[r2SCAN with semicore states] amorphous In-Ga-Zn oxide (In:Ga:Zn = 2:3:1), O atom (bonded to 1 In, 2 Ga and 1 Zn at 1.86 to 2.49 Å), defect-free, quenched sample 1 (remark: such values missed their lab check; a learned potential made the glass): quadrupole coupling C_Q of ¹⁷O = 3.13 MHz
[LAK on r2SCAN geometries] amorphous InGaZnO4 of low density (5.53 g/cm³), O atom (bonded to 2 In, 1 Ga and 1 Zn at 1.86 to 2.24 Å), defect-free, quenched sample 5 (remark: such values missed their lab check; a learned potential made the glass): quadrupole coupling C_Q of ¹⁷O = -2.85 MHz
[LAK on r2SCAN geometries] a-InGaZnO (In:Ga:Zn = 2:1:2), O atom (bonded to 2 In, 1 Ga and 1 Zn; 3.37 Å from the defect) at an O vacancy (charge 0; the missing O was bonded to 3 In and 1 Ga; nearest metals Ga at 1.8 Å, In at 2.0 Å, In at 2.4 Å, In at 2.5 Å and Ga at 3.5 Å) (remark: such values missed their lab check; a learned potential made the glass): quadrupole coupling C_Q of ¹⁷O = 2.08 MHz
[HSE06 on r2SCAN geometries] a-Ga2O3, O atom (bonded to 4 Ga; 3.31 Å from the defect) at an O vacancy holding one H (charge +1; as H on metal; the missing O was bonded to 3 Ga; nearest metals Ga at 1.8 Å, Ga at 1.9 Å, Ga at 2.4 Å, Ga at 3.3 Å and Ga at 3.6 Å) (remark: such values missed their lab check; a learned potential made the glass; the sign means little, as η is near 1): quadrupole coupling C_Q of ¹⁷O = 2.75 MHz